Computed values

Q: What does r2SCAN+U+rVV10 give for nickel(IV) oxide in #166?
A: The shear modulus is 52.6 GPa, the Young's modulus is 131 GPa, the Poisson ratio is 0.25, the density is 5.17 g/cm³, the hydrostatic bulk modulus is 48.3 GPa and the universal anisotropy index is 14.